Simulation summary

According to PBEsol, Ru4AlGe3 in Im-3m, no. 229 (remark: doubtful: it includes the strain energy of another functional's geometry) has an energy of mixing from RuGe and RuAl in the Pm-3m structure of -26.22 meV/atom.